Simulation summary

PBEsol ΔSCF on r²SCAN+rVV10 geometries gives an N atom (bonded to 2 C and Ti; one of 2 alike) of intact adsorbed Ti(NMe2)4 on clean GaAs(110) slab (coverage 0.74 per nm²) (remark: its lab check passed, but had no case like this) a N 1s binding energy (referenced to the vacuum level of the adsorbate-free surface, calibrated to one measured line) of 403.42 eV.
RPBE ΔSCF on r²SCAN+rVV10 geometries predicts that an N atom (bonded to H, and to Ti of the surface) of intact adsorbed NH on clean TiN(100) slab (coverage 0.86 per nm²) (remark: its lab check passed, but had no case like this; a bond of the surface opens) has a N 1s core-level binding energy relative to EF (calibrated against one experimental peak) of 395.94 eV and a ΔBE(N 1s) vs. the substrate peak of -1.28 eV.
r²SCAN ΔSCF on r²SCAN+rVV10 geometries predicts that a surface N atom (bonded to 2 H and Hf, and to O of the adsorbate; 0.6 Å above the adsorbate-free surface's top heavy atom) beside adsorbed atomic O on aminated monoclinic HfO2(001), with 3.8 bridging NH2 and 3.8 bridging OH per nm² (coverage 0.95 per nm²) (remark: its lab check passed, but had no case like this; the surface is metastable, as it has a lower form; at best metastable, as a reacted form is lower; a bond of the surface opens) has a N 1s binding energy (referenced to the vacuum level of the adsorbate-free surface, calibrated to one measured line) of 405.32 eV.
PBEsol ΔSCF on r²SCAN+rVV10 geometries gives an N atom (bonded to 2 C and Ta) of intact adsorbed Ta(NtBu)(NEt2)3 on bare (100)-oriented silicon surface with asymmetric dimers in a primitive (2×2) pattern (coverage 0.42 per nm²) (remark: its lab check passed, but had no case like this; at best metastable, as a reacted form is lower) a N 1s binding energy (referenced to the vacuum level of the adsorbate-free surface, calibrated to one measured line) of 403.49 eV.
PBEsol ΔSCF on r²SCAN+rVV10 geometries gives an N atom (bonded to 2 C and In; accepting an H bond from O; one of 3 alike) of intact adsorbed In(NMe2)3 on hydroxyl-terminated α-Al2O3(0001) at a bridging OH coverage of 15.3 nm⁻² (coverage 0.73 per nm²) (remark: its lab check passed, but had no case like this) a N 1s binding energy (referenced to the vacuum level of the adsorbate-free surface, calibrated to one measured line) of 402.48 eV.
PBEsol ΔSCF on r²SCAN+rVV10 geometries predicts that an N atom (in H3N2; bonded to 2 H and N, and to In of the surface) of the adsorbed product of the step OH* + N2H4 → NHNH2* + H2O on In2O3(111) (bixbyite, hydroxylated, bridging OH: 3.4 nm⁻²) (coverage 0.56 per nm²) (remark: the product may have lower forms) has a N 1s binding energy (referenced to the vacuum level of the adsorbate-free surface, calibrated to one measured line) of 405.20 eV.
HSE06 ΔSCF on r²SCAN+rVV10 geometries predicts that an N atom (in a molecule with no bond to the surface; bonded to 2 C and Hf; one of 4 alike) of intact adsorbed Hf(NEtMe)4 on α-cristobalite SiO2(101) slab terminated by 2.4 Me3SiO and 2.4 OH groups per nm² of surface (coverage 0.61 per nm²) (remark: its lab check passed, but had no case like this; one of several forms of this termination) has a N 1s binding energy (referenced to the vacuum level of the adsorbate-free surface, calibrated to one measured line) of 402.14 eV.
HSE06 ΔSCF on r²SCAN+rVV10 geometries gives a surface N atom (bonded to 3 Al, and to C of the adsorbate; 0.1 Å above the adsorbate-free surface's top heavy atom) beside intact adsorbed Mo(CO)6 on clean AlN(10-10) slab (coverage 1.08 per nm²) (remark: its lab check passed, but had no case like this; a bond of the surface opens) a N 1s binding energy (referenced to the vacuum level of the adsorbate-free surface, calibrated to one measured line) of 402.56 eV and a ΔBE(N 1s) vs. the substrate peak of 1.44 eV.
PBEsol ΔSCF on r²SCAN+rVV10 geometries predicts that a surface N atom (bonded to H and 2 Si; 0.3 Å below the adsorbate-free surface's top heavy atom) beside reacted Pt(MeCp)Me3 (split into C9H15Pt (on N and Si) and H (on N)) on bare β-Si3N4(0001) (coverage 0.67 per nm²) (remark: its lab check passed, but had no case like this; the surface is metastable, as it has a lower form; other products may be lower) has a N 1s binding energy (referenced to the vacuum level of the adsorbate-free surface, calibrated to one measured line) of 403.64 eV and a ΔBE(N 1s) vs. the substrate peak of 0.83 eV.
PBEsol ΔSCF on r²SCAN+rVV10 geometries predicts that an N atom (in C6H18N3Sn; bonded to 2 C and Sn; one of 2 alike) of reacted Sn(NMe2)4 (split into C6H18N3Sn (on Ge and Si) and C2H6N (on Si)) on Si0.5Ge0.5(100)-p(2×2) (clean, asymmetric-dimer model) (coverage 0.82 per nm²) (remark: its lab check passed, but had no case like this; one random arrangement of the alloy; other products may be lower) has a N 1s binding energy (referenced to the vacuum level of the adsorbate-free surface, calibrated to one measured line) of 403.19 eV.
PBEsol ΔSCF on HSE06 geometries predicts that an added N atom (bonded to 2 Al at 1.84 to 2.32 Å and 3 Zn at 1.90 to 2.15 Å; 0.1 Å into the amorphous InGaZn4O7 from the interface) at an O vacancy with 2 N in place of 2 O beside it (charge 0; 0.7 Å into the amorphous Al2O3 from the interface) in a stack of a-Al2O3/a-InGaZn4O7 stack (remark: atoms' shifts narrowly missed their lab check; one small model of the interface; includes a wider rearrangement of the stack; atoms move off their sites) has a N 1s core-level binding energy referenced to the a-InGaZn4O7 VBM (calibrated against one experimental line) of 395.49 eV.
HSE06 ΔSCF on r²SCAN+rVV10 geometries predicts that an N atom (bonded to 3 C, and to Ge of the surface) of intact adsorbed NMe3 on bare (100)-oriented germanium surface with asymmetric dimers in a primitive (2×2) pattern (coverage 0.78 per nm²) has a N 1s binding energy (referenced to the vacuum level of the adsorbate-free surface, calibrated to one measured line) of 405.63 eV.
PBEsol ΔSCF on r²SCAN+rVV10 geometries predicts that an N atom (in C8H26HfN4; bonded to H, 2 C and Hf; donating an H bond to O) of reacted Hf(NMe2)4 (turned into C8H26HfN4 (with H2 from the slab, on O)) on ZrO2(001) (monoclinic, hydroxylated, bridging OH at 7.5 nm⁻²) (coverage 0.93 per nm²) (remark: its lab check passed, but had no case like this; other products may be lower) has a N 1s binding energy (referenced to the vacuum level of the adsorbate-free surface, calibrated to one measured line) of 404.56 eV.
RPBE ΔSCF on r²SCAN+rVV10 geometries gives a surface N atom (bonded to 4 Ta, and to Al of the adsorbate; 0.2 Å above the adsorbate-free surface's top heavy atom) beside intact adsorbed AlMe2Cl on bare cubic TaN(100), distorted (coverage 0.65 per nm²) (remark: its lab check passed, but had no case like this; the thin slab distorts; the surface is metastable, as it has a lower form; the slab is probably too thin, so it may be 0.4 eV off) a N 1s core-level binding energy relative to EF (calibrated against one experimental peak) of 397.82 eV and a ΔBE(N 1s) vs. the substrate peak of -0.63 eV.
HSE06 ΔSCF gives an added N atom (bonded to 4 Al at 1.80 to 1.99 Å; 5.3 Å into the amorphous Al2O3 from the interface) at an O vacancy with added N (charge -1; 5.3 Å into the amorphous Al2O3 from the interface) in a stack of a-Al2O3/a-In3GaZn2O8 stack (remark: atoms' shifts narrowly missed their lab check; one small model of the interface) a core-level N 1s binding energy (on a scale that puts the mean O 1s line of the amorphous Al2O3 at 531 eV, calibrated to one measured line of each element) of 395.08 eV.
r²SCAN ΔSCF on r²SCAN+rVV10 geometries gives an N atom (bonded to O and Co) of intact adsorbed Co(CO)3(NO) on clean (111) surface of iridium (coverage 0.98 per nm²) (remark: its lab check passed, but had no case like this; at best metastable, as a reacted form is lower) a N 1s core-level binding energy relative to EF (calibrated against one experimental peak) of 400.42 eV.
PBEsol ΔSCF on r²SCAN+rVV10 geometries gives an N atom (in C11H25HfN3; bonded to H, 2 C and Hf; donating an H bond to O) of reacted HfCp(NMe2)3 (turned into C11H25HfN3 (with H2 from the slab, on O)) on OH-covered β-Ga2O3(010) (terminal hydroxyl density 5.8 nm⁻², bridging hydroxyl density 5.8 nm⁻²) (coverage 0.73 per nm²) (remark: its lab check passed, but had no case like this; other products may be lower) a N 1s binding energy (referenced to the vacuum level of the adsorbate-free surface, calibrated to one measured line) of 404.92 eV.
RPBE ΔSCF on r²SCAN+rVV10 geometries gives an N atom (bonded to 2 C and Zr, and to Ti of the surface; one of 3 alike) of intact adsorbed Zr(NMe2)4 on bare, unpassivated (001) surface of the C54 polymorph of TiSi2 (coverage 0.64 per nm²) (remark: its lab check passed, but had no case like this; the thin slab distorts; the surface is metastable, as it has a lower form; a bond of the surface opens) a N 1s core-level binding energy relative to EF (calibrated against one experimental peak) of 398.72 eV.
HSE06 ΔSCF predicts that an added N atom (bonded to 2 H at 1.00 to 1.01 Å and 1 Si at 1.70 Å; 0.3 Å into the amorphous SiO2 from the Si0.75Ge0.25/SiO2 interface at the channel's upper face) at a Si dangling bond (backed by one Ge, one O and one Si) with added NH2 (charge 0; 0.3 Å into the amorphous SiO2 from the Si0.75Ge0.25/SiO2 interface at the channel's upper face) in a stack of Si0.75Ge0.25(001) channel strained to Si with HfO2/SiO2 as gate dielectric (remark: atoms' shifts narrowly missed their lab check; one small model of the interface; the alloy is an ordered stand-in) has a N 1s line position on the binding-energy scale (Si0.75Ge0.25 VBM at zero, calibrated to one measured line) of 397.70 eV.
r²SCAN ΔSCF on r²SCAN+rVV10 geometries gives an N atom (in C6H19N3OTa; bonded to 2 C and Ta; one of 3 alike) of the adsorbed product of the step O-Ta(NMe2)4* + H2O → O-Ta(NMe2)3(OH)* + HNMe2 (earlier: Ta(NMe2)5 binds at O-H and loses NMe2 as HNMe2) on amorphous Ta2O5 with 4.7 OH per nm² (coverage 0.79 per nm²) (remark: its lab check passed, but had no case like this; one small patch, and a learned potential made the glass; the surface is metastable, as it has a lower form; the product may have lower forms) a N 1s binding energy (referenced to the vacuum level of the adsorbate-free surface, calibrated to one measured line) of 402.87 eV.
r²SCAN ΔSCF predicts that an N atom (bonded to 6 Ti at 2.08 to 2.30 Å; 2.9 Å from the defect's centre; 2.1 Å into the electrode from the electrode's outer plane) at an N vacancy (in the electrode's outer plane) in a stack of TiN(001)/a-Ta2O5/TiN(001) MIM structure with 5.2 added oxygen atoms per nm² (remark: atoms' shifts narrowly missed their lab check; one small model of the interface) has a Fermi-level-referenced N 1s binding energy (calibrated with one measured line) of 397.09 eV and a N 1s binding energy shift with respect to the average peak position within the electrode without the defect of -0.17 eV.
PBEsol ΔSCF on HSE06 geometries gives an added N atom (bonded to 1 H at 1.02 Å and 2 Si at 1.71 to 1.73 Å; 0.8 Å into the Si from the interface) at a regular Si-Si bond with added NH (charge 0; 0.8 Å into the Si from the interface) in a stack of nitrided SiO2 layer on (001)-oriented Si (remark: atoms' shifts narrowly missed their lab check; one small model of the interface) a N 1s BE (vs. Si VBM, calibrated to one measured peak) of 397.52 eV.
r²SCAN ΔSCF on r²SCAN+rVV10 geometries predicts that an N atom (in C2H6N; bonded to 2 C, and to Ti of the surface) of the adsorbed product of the step Ta(NMe2)5 → Ta(NMe2)4* + NMe2* on pristine anatase TiO2(101) (coverage 0.86 per nm²) (remark: its lab check passed, but had no case like this; the product may have lower forms) has a N 1s binding energy (referenced to the vacuum level of the adsorbate-free surface, calibrated to one measured line) of 402.97 eV.
PBEsol ΔSCF on r²SCAN+rVV10 geometries gives an N atom (in C4H13N2OZr; bonded to 2 C and Zr, and to Ga of the surface) of the adsorbed product of the step O-Zr(NMe2)3* + H2O → O-Zr(NMe2)2(OH)* + HNMe2 (earlier: Zr(NMe2)4 binds at O-H and loses NMe2 as HNMe2) on amorphous InGaZnO4 with 6.9 OH groups/nm² (coverage 0.86 per nm²) (remark: its lab check passed, but had no case like this; one small patch, and a learned potential made the glass; the surface is metastable, as it has a lower form; the product may have lower forms) a N 1s binding energy (referenced to the vacuum level of the adsorbate-free surface, calibrated to one measured line) of 403.63 eV.